First-principles data

r²SCAN+rVV10 predicts that BN(0 1 0) in Fmm2 (BN termination above BN) has an outward displacement of the outermost N atoms relative to the slab centre of 0.02 Å and an outward displacement of the outermost B atoms relative to the slab centre of 0.02 Å. r²SCAN+U predicts that BaY₂NiO₅(1 0 0) in Immm (BaY₂NiO₅ termination above BaY₂NiO₅) has an outward displacement of the outermost Y atoms relative to the slab centre of -0.17 Å, an outward displacement of the outermost Ni atoms relative to the slab centre of 0.01 Å and an outward displacement of the outermost Ba atoms relative to the slab centre of -0.32 Å.